Simulation summary

Task: estimate the HSEsol result for the (010) Al4PAsSb2 surface (Cm) (thickness t = 6.2 Å).
Answer: ionization potential 5.66 eV

Q: What does HSEsol give for the (100) surface of Rb2RuCl5Br (I4mm) (10.6 Å film)?
A: The theoretical band gap is 1.46 eV.

Q: What does r²SCAN give for a (101) surface slab of MnFe2Al3 (~8 Å thick ({310} of the parent cubic lattice), outermost Al replaced by Ga) (remark: doubtful: the cell isn't fully relaxed)?
A: The density of states within about 0.2 eV of the Fermi level is 0.568 states/eV per atom, the spin polarisation near the Fermi level is -39.25 % and the largest spin moment on one atom is 3.559 μB.

Q: What does GGA-PBEsol give for the (100) B2NP surface (Pmn21) (thickness t = 4.3 Å)?
A: The electron affinity is 5.16 eV.

Q: What does rev-vdW-DF2 give for a 2D form of Hf4S4TeSe3 (remark: doubtful: it includes the strain energy of another functional's geometry)?
A: The formation energy is -1.39 eV/atom.

Task: estimate the WC result for a (001) surface slab of Co2Pt (approximately 11 Å thick, with Rh on the outermost Co sites).
Answer: magnetic moment 1.15 μB/atom

Q: What does HSE give for the (100) surface of BaAg2Ge2 (I4/mmm) (9.1 Å film) (remark: doubtful: it includes the strain energy of another functional's geometry)?
A: The surface energy is 0.77 J/m2.

Q: What does GGA-PBEsol give for the (001) La2NiS surface (Cmcm) (thickness t = 6.2 Å) (remark: doubtful)?
A: The density of states within about 0.2 eV of the Fermi level is 0.616 states/eV per atom.

Task: estimate the vdW-DF result for NbW2S3Te2Se (Cm) (remark: doubtful: it includes the strain energy of another functional's geometry).
Answer: formation energy -0.64 eV/atom

Task: estimate the PBEsol+DMFT result for Lu3NiAl3Ge2 (P-62m).
Answer: largest lasting moment of a d shell in the paramagnet 0.062 μB, largest instantaneous moment of a d shell 1.000 μB and mass enhancement of the quasiparticles 1.053

Q: What does r2SCAN+rVV10 give for Pt replacing Pb in rocksalt lead(II) selenide (substituted fraction x = 1/16) (remark: doubtful: the moment doesn't fit the electron count, so bands are partly filled on this k-mesh)?
A: The theoretical gap between filled and empty levels is 0.000 eV.

Task: estimate the GGA-PBEsol result for the (101) Mg2HfZn3 surface (P4/mmm) (thickness t = 12.0 Å).
Answer: work function 4.03 eV

Q: What does HSE give for Ge replacing Al (site 5 of 5) in Ag3Al5 (P4mm) (substituted fraction x = 1/20)?
A: The substitution energy is 0.63 eV.

Q: What does HSE give for a neutral Se vacancy defect in Ag2SbTe2Se (Cm) (36-atom simulation cell, with respect to the elemental phases) (remark: doubtful: it includes the strain energy of another functional's geometry)?
A: The formation energy is 0.33 eV.

Q: What does MS-B86bl give for a neutral W vacancy defect in WGa4 (Im-3m) (tungsten-rich, 40 atoms/cell) (remark: doubtful: it includes the strain energy of another functional's geometry)?
A: The formation energy is 3.93 eV.

Q: What does DD-r2SCANH give for Ba4C2N4Br2ICl (P1)?
A: The theoretical band gap is 6.08 eV.

Task: estimate the r2SCAN-L result for the (10-10) Fe2CoNi3 surface (P-3m1) (thickness t = 8.5 Å).
Answer: density of states within about 0.2 eV of the Fermi level 1.045 states/eV per atom, spin polarisation near the Fermi level -71.67 % and largest spin moment on one atom 2.898 μB

Task: estimate the HSE result for Mn substituting for Ag in Ag3NO3Se (R3c) (1 in 12).
Answer: substitution energy -1.17 eV

Q: What does HSE give for CaZrV2O8 (I-4m2)?
A: The theoretical widest gap near the Fermi level is 4.067 eV and the theoretical gap between filled and empty levels is 4.067 eV.

Q: What does HSE give for the (11-20) surface of Sr2RhZn (R3m) (8.6 Å film)?
A: The theoretical band gap is 0.00 eV.

Q: What does r²SCAN give for a neutral Cr vacancy defect (site 2 of 3) in KCr5Se8 (C2/m) (periodic cell with 28 atoms)?
A: The mean outward shift of the defect site's first shell of neighbours is 0.092 Å and the largest shift of a host atom is 0.363 Å.

Q: What does BEEF-vdW give for In replacing Mg (next to 8 Mg) in Mg14YSc (P4/mmm) (x_In = 7.14%)?
A: The density of states within about 0.4 eV of the Fermi level is 0.521 states/eV per atom.

Q: What does r2SCAN+D3(BJ) give for As replacing Se (site 2 of 3) in In2SeS (P3m1) (substituted fraction x = 1/9)?
A: The lattice constant a is 3.971 Å, the lattice constant c is 24.55 Å, the mean distance from the doped site to its 3 nearest neighbours is 2.571 Å and the change in volume per atom is 0.018 %.

Task: estimate the r²SCAN result for the (010) W2NiB2 surface (Immm) (thickness t = 9.1 Å).
Answer: work function 5.14 eV

Task: estimate the HSE result for the (110) MoPt2Cu surface (P4/mmm) (thickness t = 3.9 Å).
Answer: theoretical band gap 0.00 eV

Q: What does HSE give for a (010) surface slab of MnCr2TaO8 (roughly 10 angstroms thick, using the ordered phase's crystallographic axes, outermost oxygen atoms replaced by sulfur) (remark: doubtful: the cells may differ in a second way, such as a distortion that only some of them made, so their differences needn't come from the stated change)?
A: The density of states within about 0.2 eV of the Fermi level is 0.132 states/eV per atom, the spin polarisation near the Fermi level is -94.46 % and the largest spin moment on one atom is 3.616 μB.

Task: estimate the PET-OMAD-S (machine-learned potential) result for CsRbSrSn2S4 (Cm).
Answer: bulk modulus 23 GPa

Task: estimate the GGA-PBEsol result for neutral antisite Fe on the Ni sublattice in Fe9Pt2Ni (P4/mmm) (periodic cell with 48 atoms).
Answer: density of states within about 0.4 eV of the Fermi level 1.216 states/eV per atom, spin polarisation near the Fermi level -23.17 %, net spin moment of the cell 98.95 μB and largest spin moment on one atom 2.683 μB

Q: What does GGA-PBEsol give for a neutral Hf self-interstitial in Hf4GeC2S (P-6m2) (periodic cell with 32 atoms)?
A: The density of states within about 0.4 eV of the Fermi level is 0.344 states/eV per atom.

Q: What does HSEsol+SOC give for the (100) facet of lead(IV) oxide (PbO2) (Pnma) (thickness t = 8.1 Å)?
A: The theoretical band gap is 0.79 eV.
As measured, bulk PbO2 (β, P42/mnm) has an optical gap of 1.7 eV.

Task: estimate the r2SCAN+D3(BJ) result for the (11-20) BaCdOS surface (P63mc) (thickness t = 6.3 Å) (remark: doubtful: it includes the strain energy of another functional's geometry).
Answer: surface energy 0.72 J/m2

Q: What does GGA-PBEsol give for La2Pd6Sn (P-3) (remark: doubtful: the average over energy may be far from the value at the Fermi level itself, and can even change the other way)?
A: The density of states within about 0.4 eV of the Fermi level is 0.509 states/eV per atom.